Compound; Symmetry; Functional; Result
Ba2Cu2Cm2Ti2O11; P4/mmm; r²SCAN; effective mass of holes in the a–b plane 2.0 m_e
orthorhombic MgCrF5; Immm; r²SCAN+U; "c-axis hole effective mass 15 m_e; hole effective mass along b 20 m_e; m*h,a 49 m_e"
Ba2AcIrO6; C2/m; r²SCAN; "hole effective mass along b 1.8 m_e; hole band mass in a direction inclined at 2° to [001] 2.7 m_e; mh* (2° from a*) 42 m_e"
tetragonal Tl2CaCdF6; P4/mmm; r²SCAN; effective mass of holes in the a–b plane 0.70 m_e
C13H10ClNO; P-1; r²SCAN+rVV10; "mh* (33° from a*) 5.6 m_e; hole mass along an axis tilted 12° from [10−1] 7.5 m_e; hole effective mass at 2° from the normal to the ac plane 30 m_e"
TiGeSe3; P-1; r²SCAN+rVV10; "hole mass along an axis tilted 5° from [1−10] 0.53 m_e; hole mass along an axis tilted 12° from [110] 1.8 m_e; hole effective mass at 11 degrees from the direction perpendicular to the ab plane 6.2 m_e"
FrFeF6; R-3m; r²SCAN+U; "effective mass of holes in the a–b plane 21 m_e; c-axis hole effective mass 33 m_e"
triclinic GaAl3O6; P-1; r²SCAN; "hole band mass in a direction inclined at 30° to [001] 2.5 m_e; mh* (27° from a*) 3.0 m_e; hole mass mh at 2° off the b-axis 6.5 m_e"
monoclinic Cu3(SeO3)2Cl2; C2/m; r²SCAN+rVV10; "hole mass along an axis tilted 14° from [10−1] 2.4 m_e; hole mass along an axis tilted 3° from [101] 4.4 m_e; hole effective mass along b 14 m_e"
orthorhombic K2PdBi2; Cmcm; r²SCAN+rVV10; "c-axis hole effective mass 1.1 m_e; m*h,a 2.4 m_e; hole effective mass along b 3.7 m_e"
monoclinic KLiBaBr4; P2_1/m; r²SCAN+rVV10; "hole effective mass along b 0.44 m_e; effective hole mass along a direction 9° from the a axis 11 m_e; hole effective mass at 9 degrees from the direction perpendicular to the ab plane 14 m_e"
monoclinic KV5Se8; Cm; r²SCAN; "hole effective mass along b 5.1 m_e; effective hole mass mh parallel to [10−1] 7.0 m_e; hole effective mass at 22 degrees from the direction perpendicular to the ab plane 15 m_e"
orthorhombic C9H11ClCuN6; Pmn2_1; r²SCAN+rVV10; hole effective mass along b 1.9 m_e
monoclinic KNaSc2Cl8; P2/m; r²SCAN+rVV10; "hole effective mass along b 3.2 m_e; hole effective mass at 26 degrees from the direction perpendicular to the ab plane 7.1 m_e; effective hole mass along a direction 26° from the a axis 22 m_e"
triclinic C32H22F10N2O6; P-1; r²SCAN+rVV10; "hole mass along an axis tilted 26° from [111] 4.2 m_e; hole mass along an axis tilted 17° from [1−1−1] 6.2 m_e; hole mass along an axis tilted 26° from [1−11] 32 m_e"
monoclinic Mn5VCl12; C2/m; r²SCAN+U+rVV10; "m*h,a 21 m_e; hole effective mass along b 21 m_e"
trigonal Tl3CaNi2F9; P-3m1; r²SCAN+U; "effective mass of holes in the a–b plane 2.8 m_e; c-axis hole effective mass 4.4 m_e"
orthorhombic Mn(N2H4)(SO4); Pccn; r²SCAN; "hole effective mass along b 7.4 m_e; m*h,a 7.9 m_e; c-axis hole effective mass 17 m_e"
monoclinic CoRh2Se4; C2/m; HSE; "valence-band hole effective mass 0.52 m_e; smallest eigenvalue of the hole effective mass tensor 0.32 m_e; hole effective mass along the heaviest direction 0.76 m_e; density of states effective mass of holes 0.56 m_e; valence-band effective DOS at 300 K 1e+19 cm⁻³"
monoclinic RbLiZnH4; P2_1/m; r²SCAN; "hole effective mass along b 1.8 m_e; hole mass along an axis tilted 13° from [10−1] 7.6 m_e; hole mass along an axis tilted 13° from [101] 12 m_e"
monoclinic AlBr3; C2/m; r²SCAN+rVV10; "hole mass along an axis tilted 3° from [101] 0.85 m_e; hole effective mass along b 1.8 m_e; effective hole mass mh parallel to [10−1] 2.7 m_e"
tetragonal Cs2MnF4; I4/mmm; r²SCAN+U; effective mass of holes in the a–b plane 27 m_e
tetragonal LiYOTe; P4/nmm; r²SCAN; "effective mass of holes in the a–b plane 0.37 m_e; c-axis hole effective mass 2.9 m_e"
orthorhombic RbGdMnTe3; Cmcm; r²SCAN+rVV10; "m*h,a 0.87 m_e; hole effective mass along b 1.2 m_e; c-axis hole effective mass 4.0 m_e"